1. gas-phase reaction ReF6 + H2O → ReF5(OH) + HF: ωB97M(2)//PBE0-D3(BJ) (remark: not checked against measurements; spin-orbit coupling is treated only roughly) ΔH_rxn at 298 K -2.5 kJ/mol
2. gas-phase reaction WOBr4 + SiH4 → W(O)HBr3 + SiH3Br: ωB97M(2)//PBE0-D3(BJ) (remark: not checked against measurements) ΔH_rxn at 298 K -7.0 kJ/mol
3. SiCl(CH3)3 + SiH2Cl2 → SiCl2(CH3)2 + SiH2ClCH3 (gas-phase ligand exchange): CCSD(T)//ωB97X-D3(BJ) (remark: not checked against measurements) Δ_rH(298 K) -11.3 kJ/mol
4. MoCl4 + BH3 → MoHCl3 + BH2Cl (gas-phase ligand exchange): r2SCAN-D4//ωB97X-D3(BJ) (remark: not checked against measurements) Δ_rH(298 K) 10.6 kJ/mol
5. the gas-phase silylation CrO2Cl2 + Si2H6 → CrO2(SiH3)Cl + SiH3Cl: PW6B95-D3(BJ)//ωB97X-D3(BJ) (remark: not checked against measurements; a species has a lower, rearranged form) Δ_rH(298 K) -49.8 kJ/mol
6. the gas-phase reaction Sn(OEt)4 → Sn(OH)(OEt)3 + C2H4: CCSD(T)//PBE0-D3(BJ) (remark: not checked against measurements) ΔH_rxn at 298 K 53.4 kJ/mol
7. the gas-phase abstraction MoOF4 + SiH3 → MoOF3 + SiH3F: ωB97M-V//ωB97X-D3(BJ) (remark: this method missed its lab check on transition metals' reaction enthalpies) Δ_rH(298 K) -215.0 kJ/mol, ΔG_rxn (100 °C, 1 bar) -227.7 kJ/mol, ΔG_rxn (200 °C, 1 bar) -230.5 kJ/mol, ΔG_rxn (300 °C, 1 bar) -233.2 kJ/mol, ΔG_rxn (400 °C, 1 bar) -235.7 kJ/mol
8. gas-phase reaction Al(C2H5)2Cl → Al(C2H5)(CH2)Cl + CH3: CCSD(T)//PBE0-D3(BJ) (remark: not checked against measurements) Δ_rH(298 K) 339.7 kJ/mol